Computed values

Crystal	Symmetry	System	Method	on-site force constant of P along the softest direction [eV/Å²]	on-site force constant of P along the intermediate principal axis [eV/Å²]	P self-force constant along the stiffest principal axis [eV/Å²]
monoclinic HfO2	P21/c	P on O's site, threefold O site, charge -1, P relaxed off the site	HSE06	9.7	12.4	31.9